Calculated properties

crystal & symmetry & system & theory & calculated min. direct gap [eV] \\
\hline
ordered Ge0.25Si0.75O2 & No. 5 & (001)-plane biaxial strain: -1.5% & HSE06@PBE & 6.619 \\